Simulation summary

According to HSE06 (relaxed in HSE06), a substitutional fluorine impurity (F_O) in amorphous InGaZnO4 (mean over sites) (remark: a learned potential made the glass; not checked against measurements) has a reaction energy for filling the oxygen vacancy with ½F2 (charge state 0 → +1, Fermi level at the CBM, negative if favorable) of -4.39 eV and a reaction energy for filling the oxygen vacancy with ½F2 (charge state +2 → +1, Fermi level at the CBM, negative if favorable) of -4.53 eV.